formula	space group	system	method	remark	ΔE<sub>sub</sub> [eV]
SnGe5SeTe5	P1	Ga substituting for Sn, 1 in 4	optB88-vdW	doubtful: it includes the strain energy of another functional's geometry	0.37
LiAgAl2Se4	I-42m	Hg substituting for Ag, 1 in 5	DFT-HSE06	doubtful: it includes the strain energy of another functional's geometry	1.66
trigonal Cd<sub>2</sub>HgSeTe<sub>2</sub>	P3m1	Sb<sub>Se</sub> center (site 1 of 2), 1/6 substitution	DFT-PBEsol	-	1.87
monoclinic Zr<sub>6</sub>NbMoC<sub>8</sub>	C2/m	S<sub>C</sub> center (site 2 of 4), 1/24 substitution	DFT (LDA)	doubtful: it includes the strain energy of another functional's geometry	-1.37
tetragonal RbNaS	P4/nmm	Ag<sub>Na</sub> center, 1/8 substitution	LAK	doubtful: it includes the strain energy of another functional's geometry	1.50
Sr3Ca5	Cmmm	Hf substituting for Ca (site 2 of 3), 1 in 20	DFT-PBEsol	-	2.45
Si2Se	-	S substituting for Se in a sheet, 1 in 16	SG4	-	-0.22
fluorite-type PtSn<sub>2</sub>	-	Au<sub>Sn</sub> center, 1/16 substitution	PET-OMat-S (machine-learned potential)	-	0.14
InClBr2	P1	Te substituting for Cl (site 2 of 2), 1 in 8	rVV10	-	2.40
rhombohedral NaScBi<sub>2</sub>O<sub>6</sub>	R3	Sb<sub>Bi</sub> center (site 1 of 2), 1/8 substitution	PET-OMat-S (machine-learned potential)	-	-2.13
tetragonal CuAl<sub>2</sub>Se<sub>4</sub>	P-42m	P<sub>Se</sub> center, 1/16 substitution	DFT-r2SCAN	doubtful: a reported test of magnetic order or of stability may not show what is said of it	1.36
tetragonal Ta<sub>2</sub>Si	I4/mcm	Ir<sub>Si</sub> center, 1/8 substitution	DFT (LDA)	doubtful: it includes the strain energy of another functional's geometry	0.55
orthorhombic Ba<sub>2</sub>YPd<sub>3</sub>Sb<sub>4</sub>	C222	Pb<sub>Sb</sub> center (site 2 of 3), 1/12 substitution	r2SCAN+SOC	doubtful: it includes the strain energy of another functional's geometry	0.51
Ru2CoAl3	P-3m1	Ni substituting for Ru, 1 in 12	r2SCAN+rVV10	-	-0.31
tetragonal GaAl<sub>2</sub>AsSb<sub>2</sub>	I-4m2	Sn<sub>Ga</sub> center, 1/5 substitution	SevenNet-0 (machine-learned potential)	-	0.54
orthorhombic Ba<sub>2</sub>Pt<sub>3</sub>PdGa<sub>4</sub>	C222	Sn<sub>Ga</sub> center (site 3 of 3), 1/12 substitution	optB88-vdW	doubtful: it includes the strain energy of another functional's geometry	0.45
hexagonal Ba<sub>2</sub>Sr<sub>3</sub>Ga<sub>5</sub>Sn	P-6m2	In<sub>Sn</sub> center, 1/4 substitution	DFT-HSE06	doubtful	1.04
D019 Mn<sub>3</sub>Ga	P6<sub>3</sub>/mmc	Hf<sub>Mn</sub> center, 1/18 substitution	PET-OMat-S (machine-learned potential)	not the ground state	0.00
Rb2CuBr3	Pnma	Cl substituting for Br (site 1 of 3), 1 in 24	DFT-PBEsol	-	-0.27
cubic Sr<sub>2</sub>Ca<sub>6</sub>Ir	Fm-3m	La<sub>Ca</sub> center, 1/24 substitution	BLYP	doubtful: it includes the strain energy of another functional's geometry	-0.07
orthorhombic Cu<sub>2</sub>ZnSiS<sub>4</sub>	Pmn2<sub>1</sub>	Te<sub>Zn</sub> center, 1/4 substitution	DFT (LDA)	doubtful: it includes the strain energy of another functional's geometry	3.36
ZrSnS2Te2	P3m1	In substituting for Sn (next to 6 S), 1 in 8	r2SCAN+D3(BJ)	-	-0.64
Ca3Ag2Zn	C2/m	Cd substituting for Ag, 1 in 8	PET-MAD-S 1.6 (machine-learned potential)	-	-0.13
Ti8GaC4	C2/m	Mn substituting for Ti (site 2 of 2), 1 in 16	DFT-r2SCAN	-	2.03